Simulation summary

Crystal	Case	Theory	Remark	Result
clean TiN(100)	reaction MoF6 → MoF5* + F* at a full inhibitor layer of aniline (bound by aniline → C6H6N* + ½ H2; 4.5 per nm²), supercell area of 1.78 nm²	rev-vdW-DF2//r2SCAN+rVV10	not checked against measurements	reaction energy from the separated reactants to the adsorbed products -1.26 eV
conversion of adsorbed AlH(CH3)2F and adsorbed IrF5 into adsorbed Al(CH3)2F and adsorbed IrHF5 on Al/Ir-terminated IrAl(110)	-	r2SCAN+rVV10//rev-vdW-DF2	this method puts whole depositions too far uphill; a bond is so stretched that an adsorbate may be little more than its pieces	ΔEr (each adsorbed species calculated separately) 0.97 eV
Al2O3 (amorphous, 7.2 OH/nm²) with the adsorbate from Ru(dmbd)(CO)3 → Ru(dmbd)(CO)2* + CO	reaction Ru(dmbd)(CO)2* + H2 → RuH(CO)2(dmbd·H)*, supercell area of 1.11 nm²	optB88-vdW//r2SCAN+rVV10	not checked against measurements; one patch of a glass that a learned potential made; the slab has a lower form	reaction energy from the separated reactants to the adsorbed products -0.12 eV
NiAl(110) with 9.7 F per nm² on its terrace	etch step *AlF2 + *F → AlF3(g) (the Al is an adatom, and takes F from the terrace), 0.92 nm² cell	RPBE//r2SCAN+rVV10	not checked against measurements; other bonds change too	reaction energy with the separated products as the final state -0.41 eV; energy of reaction to the adsorbed products, desorption energy not included -1.41 eV; desorption energy (E_des) of the gas-phase product 0.99 eV; desorption energy of the gas-phase product from its most stable adsorbed configuration found 0.67 eV
hydroxylated (-111) surface of monoclinic ZrO2, with 4.5 bridging OH groups per nm²	reaction Mo(MeCp)(CO)2(NO) → Mo(MeCp)(CO)(NO)* + CO (Mo(MeCp)(CO)2(NO) = dicarbonyl(methylcyclopentadienyl)(nitrosyl)molybdenum), supercell area of 1.33 nm²	HSE06-D3(BJ)//r2SCAN+rVV10	not checked against measurements	reaction energy from the separated reactants to the adsorbed products -0.63 eV; reaction energy to the fully separated products, referenced to the separated reactants -0.41 eV; product desorption energy 0.22 eV
CCHCHCHC* → CHCHCHC* + C* on Ru(10-11)	-	RPBE//rev-vdW-DF2	not checked against measurements	ΔEr (each adsorbed species calculated separately) -0.34 eV
reaction (Cp)* → CHCHCHCHCH* on Si-terminated MnP-type RhSi(011) (axes b < a < c)	-	optB88-vdW//rev-vdW-DF2	not checked against measurements	ΔEr (each adsorbed species calculated separately) 0.52 eV
amorphous HfSiO4	reaction Hf-O + HCl → Hf-Cl + H-O of one molecule with one Hf-O bond, at one 2 Å bond picked for a low transition state, with the attacked Hf bonded to 6 O, and the leaving O to 1 Si and 1 Hf at an angle of 164° to the bond	r2SCAN+rVV10	this method missed its lab check on reaction energies; a learned potential made the glass; other bonds change too; the search is unsure in glasses with a metal; the molecule falls apart with no barrier; the attacked bond doesn't fully break	reaction energy relative to the gas-phase molecule and the pristine glass (negative = exothermic) -1.00 eV
WBr* + H* → W* + HBr* step on the Si-terminated (112) facet of tetragonal WSi2	-	optB88-vdW//rev-vdW-DF2	this method puts whole depositions too far uphill	ΔEr (each adsorbed species calculated separately) 2.89 eV
H-covered Si(001)-2×1, strained by −3.0% in its plane	reaction H* + H* → H2(g) (recombinative desorption) at the two atoms of one dimer (Si-H and Si-H), surface supercell of 2.22 nm²	HSE06-D3(BJ)//r2SCAN+rVV10	not checked against measurements	energy change of reaction, final state = separated products 2.19 eV; E_rxn, adsorbed final state, no desorption 2.10 eV; E_des of the gaseous product 0.09 eV
Si0.5Ge0.5(100) (2×1) reconstruction with one H on each atom of the dimers	etch step (*Si)2(*SiH)GeH + HCl(g) → (*Si)(*SiH)GeHCl + *SiH (HCl breaking the Ge-Si back bond), one Ge at the site coordinated before the step to H at 1.54 Å and Si at 2.40, 2.41 and 2.44 Å, 1.22 nm² simulation cell	r2SCAN+rVV10	not checked against measurements; one random arrangement of the alloy; other bonds change too	ΔE from the separated reactants to the product 1.61 eV
amorphous SiO2 with 4.1 OH per nm², carrying the product of O-H* + Ru(dmpd)2 → O-Ru(dmpd)* + Hdmpd	reaction Ru(dmpd)* + H2 → RuH* + Hdmpd, supercell area of 1.45 nm²	optB88-vdW//r2SCAN+rVV10	not checked against measurements; one patch of a glass that a learned potential made; the precursor's own reaction is doubtful; the slab has a lower form	reaction energy from the separated reactants to the adsorbed products -0.21 eV; reaction energy to the fully separated products, referenced to the separated reactants 2.83 eV; product desorption energy 3.05 eV
clean Si(001)-(2×1) surface, εxx = εyy = −1.5%	reaction Al (adatom) + Si (top layer) → Al (top layer) + Si (adatom) (an adatom's exchange into the top layer), surface supercell of 2.29 nm²	HSE06-D3(BJ)//r2SCAN+rVV10	not checked against measurements	E_rxn 0.58 eV; best-site reaction energy to the product, among the sites sampled 0.05 eV
the reaction CH2C(O)CCO* + O* → CHC(O)CCO* + OH* on Ir(211)	-	r2SCAN+rVV10//rev-vdW-DF2	not checked against measurements	ΔEr (each adsorbed species calculated separately) 0.10 eV
SiCl2F2* ⟶ SiCl2F* + F* dissociation on the mixed Ru/Si-terminated (110) facet of RuSi (CsCl type)	-	rev-vdW-DF2	not checked against measurements	ΔEr (each adsorbed species calculated separately) -0.61 eV
a-Si3N4 surface bearing 4.3 NH2 groups and 4.3 NH groups per nm²	reaction N-H* + Hf(NMe2)4 → N-Hf(NMe2)3* + HNMe2 (Hf(NMe2)4 = tetrakis(dimethylamido)hafnium) at a full inhibitor layer of butyltrihydroxysilane (bound by Si(nBu)(OH)3 + NH2* → SiC4H11O3* + NH3; 3.4 per nm²), less one molecule per cell,, supercell area of 1.16 nm²	ωB97M-V//r2SCAN+rVV10	not checked against measurements; its edge-sharing tetrahedra may be unusually reactive; one patch of a glass that a learned potential made; the reference layer relaxed to a lower form; the separated products may be too high; the slab has a lower form	reaction energy to the fully separated products, referenced to the separated reactants -0.41 eV